Calculated properties

crystal, space group, system, method, remark, result
ferroelectric LiTaO3, -, substitutional tungsten on the lithium site (W_Li), HSE06, an unsure finite-size correction, "E_ZPL (hole capture, initial charge +4) 3.23 eV; reorganisation energy λ for hole capture by a centre of charge +4 1.26 eV; average phonon energy for hole capture in charge state +4 77 meV; S (Huang–Rhys, lower bound) for h⁺ capture at q = +4 16.4; classical activation energy for non-radiative capture of a hole by the defect with charge +4 0.77 eV; peak photon energy emitted if hole capture by the +4 charge state is radiative 1.97 eV"
monoclinic ScAl7N8, Cm, "substitutional sodium on the aluminum site (Na_Al), an ordered alloy, on the 2a site with 4 N neighbours at a mean 1.91 Å", HSE06, a lower state may be missing; a charge may not be stable, "ZPL energy for electron capture by the -1 charge state 3.64 eV; lattice reorganization energy λ (e⁻ capture, initial q = -1) 0.76 eV; ⟨ħω⟩ (e⁻ capture, initial q = -1) 75 meV; lower bound on the HR factor for electron capture at charge -1 10.1; classical energy barrier to non-radiative electron capture by the defect in charge state -1 2.73 eV; free-to-bound emission peak (radiative electron capture, initial q = -1) 2.88 eV"
c-BN, -, substitutional nickel on the boron site (Ni_B), HSE06, this method missed its lab check on levels, "ZPL energy for electron capture by the 0 charge state 3.05 eV; lattice reorganization energy λ (e⁻ capture, initial q = 0) 0.48 eV; ⟨ħω⟩ (e⁻ capture, initial q = 0) 128 meV; lower bound on the HR factor for electron capture at charge 0 3.7; classical energy barrier to non-radiative electron capture by the defect in charge state 0 3.44 eV; free-to-bound emission peak (radiative electron capture, initial q = 0) 2.57 eV"
diamond cubic Si, Fd-3m, Ba on Si's site, r2SCAN with HSE06 band edges, not converged with the cell's size, ZPL energy for electron capture by the +1 charge state 0.60 eV